When the point defect Hᵢ in Cu₂Ba₂S₃ (C2/m) is calculated with r²SCAN+rVV10, against HSE06's band edges, the formation energy of H_i⁺ at the VBM is 0.90 eV.